{"compound": "CdPSbSn", "space_group": "Cc", "method": "r²SCAN+rVV10", "E_form [eV atom⁻¹]": -0.1}
{"compound": "orthorhombic palladium disulfide", "space_group": "Pbca", "method": "r²SCAN+rVV10", "shear elastic modulus [GPa]": 27, "elastic modulus [GPa]": 69}
{"compound": "Ag3Zr2F14 (silver zirconium fluoride)", "space_group": "P-1", "method": "r²SCAN", "E_form [eV atom⁻¹]": -2.7}
{"compound": "Ti3Al", "space_group": "P63/mmc", "method": "r²SCAN", "elongation of the equilibrium crystal shape": 1.04, "flatness of the Wulff polyhedron": 1, "Wulff area ratio A_{hkl}/A_total for the dominant form [%]": 49, "area-weighted mean surface energy from the Wulff construction [J m⁻²]": 2.179, "energy of formation for a particle 5 nanometres in size [eV atom⁻¹]": -0.016, "sphericity of the Wulff shape": 0.96}
{"compound": "wurtzite GaN", "space_group": "P63mc", "system": "interstitial K", "method": "r²SCAN", "binding energy of a single interstitial K atom [eV]": -9.39, "single-K insertion potential [V]": -9.39, "effective volume of one added potassium atom [Å^3]": 27.0, "change in total magnetic moment of the cell on adding one K atom [μ_B]": 0.00}
{"compound": "C2CuNZr4(01-18)", "space_group": "R-3m", "method": "r²SCAN", "surface energy σ [J m⁻²]": 1.5}
{"compound": "ZrVMo intermetallic", "space_group": "Imma", "system": "(112) face", "method": "r²SCAN", "surface energy σ [J m⁻²]": 2.5}
{"compound": "Co3Mg4O32P8SnSr4", "space_group": "P1", "method": "r²SCAN+U", "remark": "the magnetic order is undecided", "max. atomic moment [μ_B]": 2.61, "saturation magnetization [T]": 0.06, "magnetic energy difference ΔE = E_other − EFM (lowest-energy other order) [meV per magnetic atom]": -1}
{"compound": "NaAs (sodium arsenide)", "space_group": "P2_12_12_1", "method": "r²SCAN", "crystallographic density Dx [g/cm3]": 3.37, "decomposition energy ΔEd (compound minus competing phases) [meV per atom]": -23, "cohesive energy per atom [eV atom⁻¹]": 2.49}
{"compound": "Fe2IrGa", "space_group": "F-43m", "method": "r²SCAN+rVV10", "volume [Å3/atom]": 13}
{"compound": "CaGeMg3N4", "space_group": "Cm", "method": "r²SCAN", "donor level depth EC − ED (hydrogenic model) [meV]": 23.1, "donor Bohr radius [Å]": 22.8, "ε_static (point-charge screening)": 13.6}
{"compound": "anorpiment (arsenic(III) sulfide)", "space_group": "P-1", "system": "Hg(As) defect", "method": "the study of a defect (r²SCAN+rVV10, against HSE06's band edges, with one trapped carrier's self-interaction removed)", "ΔHf of the defect at EF = E_VBM + Eg/2 in its most favorable growth limit [eV]": 0.91}
{"compound": "RhNb15N16 (rhodium niobium nitride)", "space_group": "Fmm2", "system": "dilute Rh solute", "method": "r²SCAN", "dopant heat of solution ΔH_sol [eV]": 2.43, "dissolution energy per dopant atom at saturation [eV]": 2.68, "ΔV per solute atom [Å^3]": 1.0, "binding energy of the impurity-vacancy pair [eV]": 0.33}
{"compound": "As2STm3", "space_group": "Immm", "method": "r²SCAN", "elongation of the equilibrium crystal shape": 1.03, "flatness of the Wulff polyhedron": 1.003, "area-weighted mean surface energy from the Wulff construction [J m⁻²]": 0.77, "energy of formation for a particle 5 nanometres in size [eV atom⁻¹]": -1.819, "sphericity of the Wulff shape": 0.81}
{"compound": "Mn3InN (manganese indium nitride)", "space_group": "Pm-3m", "system": "(310) face", "method": "GGA-PBEsol", "surface energy σ [J m⁻²]": 1.9}
{"compound": "alpha-titanium(0001)", "space_group": "P6_3/mmc", "system": "slab: large", "method": "RPBE", "DFT-RPBE adsorption energy E_ads of H [eV]": -0.99, "DFT-RPBE CH3 adsorption energy [eV]": -0.05, "RPBE adsorption energy difference ΔE_H − ΔE_CH3 [eV]": -0.94}